First-principles data

r²SCAN+U, by a search for non-collinear orders predicts that rhombohedral Zn₃Fe₂O₆ in R3m has a net moment with spins free to turn of 0.00 μB per formula unit.
r²SCAN, by a search for non-collinear orders gives Tl3Fe5O9 in C2 a net moment with spins free to turn of 0.00 μB per formula unit.